Calculated properties

## EtSH adsorbed on bare α-quartz SiO2(0001), closed by siloxane bridges, coverage 0.70 per nm², intact
r2SCAN+rVV10 results
min. nonbonded d(H···O), H in adsorbate, O in surface: 2.55 Å